orthorhombic Ba$_2$ZnAs$_2$ (space group Ibam) by HSE06+SOC → undoped conductivity over relaxation time (a, 600 K) 7.8e-05 ×10¹⁸ per Ω m s, undoped conductivity over relaxation time (a, 900 K) 0.0066 ×10¹⁸ per Ω m s, undoped conductivity over relaxation time (b, 600 K) 0.00012 ×10¹⁸ per Ω m s, undoped conductivity over relaxation time (b, 900 K) 0.0091 ×10¹⁸ per Ω m s, undoped conductivity over relaxation time (c, 600 K) 0.00031 ×10¹⁸ per Ω m s, undoped conductivity over relaxation time (c, 900 K) 0.020 ×10¹⁸ per Ω m s